Ti5CN4 in R-3m by isotropic Eliashberg theory in r2SCAN => r2SCAN superconducting transition temperature from isotropic Eliashberg theory including any spin-orbit correction 8.1 K
PrNiZn4 in P-6m2 by isotropic Eliashberg theory in r2SCAN => r2SCAN superconducting transition temperature from isotropic Eliashberg theory including any spin-orbit correction 1.4 K